First-principles data

RhCuMnHf [F-43m] by PBEsol+DMFT => largest lasting moment of a d shell in the paramagnet 3.732 μB, largest instantaneous moment of a d shell 3.852 μB